Simulation summary

Mg3In2Ga, slab model of the (010) surface, ~14 Å thick ({110} of the parent tetragonal lattice), outermost Ga replaced by Pb by PBEsol → average nearest-neighbor distance ⟨dNN⟩ 3.013 Å, z_max − z_min of the atomic positions 11.64 Å, shortest interatomic distance between a substituted site and the remainder of the film 3.132 Å
monoclinic lutetium vanadate (LuVO4) [P2/c, monoclinic], (001) surface, thickness t = 7.6 Å by PBEsol → average nearest-neighbor distance ⟨dNN⟩ 1.814 Å, film thickness (nucleus to nucleus) 7.060 Å, minimum atomic pair distance r_min 1.690 Å
(010) monoclinic Ca2N2I surface [C2/c, monoclinic], thickness t = 4.1 Å by r²SCAN → average nearest-neighbor distance ⟨dNN⟩ 2.100 Å, film thickness (nucleus to nucleus) 2.773 Å, minimum atomic pair distance r_min 1.342 Å
TiGeTe4 [Cmc21], sheet, 2 layers by r2SCAN+D3(BJ) → average nearest-neighbor distance ⟨dNN⟩ 2.690 Å, z_max − z_min of the atomic positions 15.15 Å, average interlayer distance d 8.017 Å
(100) tetragonal Pd2CuAl surface [I4/mmm, tetragonal], thickness t = 6.0 Å by r²SCAN → average nearest-neighbor distance ⟨dNN⟩ 2.558 Å, film thickness (nucleus to nucleus) 4.091 Å, minimum atomic pair distance r_min 2.541 Å
(110) tetragonal Ta2VFe surface [P4/mmm, tetragonal], thickness t = 4.3 Å by PBEsol → average nearest-neighbor distance ⟨dNN⟩ 2.432 Å, film thickness (nucleus to nucleus) 2.216 Å, minimum atomic pair distance r_min 2.403 Å
(010) monoclinic Ca2Pd2Ga surface [C2/c, monoclinic], thickness t = 8.5 Å by r²SCAN → average nearest-neighbor distance ⟨dNN⟩ 2.658 Å, film thickness (nucleus to nucleus) 7.201 Å, minimum atomic pair distance r_min 2.458 Å
(11-20) hexagonal Ti4GeC2Bi surface [P-6m2, hexagonal], thickness t = 4.7 Å by r²SCAN → average nearest-neighbor distance ⟨dNN⟩ 2.213 Å, film thickness (nucleus to nucleus) 4.356 Å, minimum atomic pair distance r_min 1.984 Å
MnAuCuAl [F-43m], (110) surface, 8.6 Å film by PBEsol → average nearest-neighbor distance ⟨dNN⟩ 2.607 Å, film thickness (nucleus to nucleus) 6.722 Å, minimum atomic pair distance r_min 2.571 Å
(11-20) hexagonal Mg5Zn surface [P-6m2, hexagonal], thickness t = 7.8 Å by r²SCAN → average nearest-neighbor distance ⟨dNN⟩ 2.909 Å, film thickness (nucleus to nucleus) 6.277 Å, minimum atomic pair distance r_min 2.575 Å
(110) tetragonal Sc3RhCo2 surface [P4/mmm, tetragonal], thickness t = 8.8 Å by r²SCAN → average nearest-neighbor distance ⟨dNN⟩ 2.666 Å, film thickness (nucleus to nucleus) 6.793 Å, minimum atomic pair distance r_min 2.620 Å
KCuTe, slab model of the (11-20) surface, approximately 11 Å thick, indexed in the ordered unit cell, with Na on the outermost K sites by PBEsol → average nearest-neighbor distance ⟨dNN⟩ 2.713 Å, z_max − z_min of the atomic positions 9.120 Å, shortest interatomic distance between a substituted site and the remainder of the film 3.169 Å
GaAlSb2 [Pmn21], (100) surface, 4.3 Å film by HSE06 → average nearest-neighbor distance ⟨dNN⟩ 2.609 Å, film thickness (nucleus to nucleus) 2.715 Å, minimum atomic pair distance r_min 2.604 Å
(10-10) hexagonal InAl2C surface [P63/mmc, hexagonal], thickness t = 10.8 Å by PBEsol → average nearest-neighbor distance ⟨dNN⟩ 2.235 Å, film thickness (nucleus to nucleus) 9.724 Å, minimum atomic pair distance r_min 1.978 Å
(010) monoclinic AgIn2Te3I surface [Cm, monoclinic], thickness t = 8.9 Å by PBEsol → average nearest-neighbor distance ⟨dNN⟩ 2.718 Å, film thickness (nucleus to nucleus) 7.772 Å, minimum atomic pair distance r_min 2.614 Å
CaAu2GaAl, (100) film, about 8 Å thick, with Mg for the outermost Al by PBEsol → average nearest-neighbor distance ⟨dNN⟩ 2.675 Å, z_max − z_min of the atomic positions 6.584 Å, shortest interatomic distance between a substituted site and the remainder of the film 2.698 Å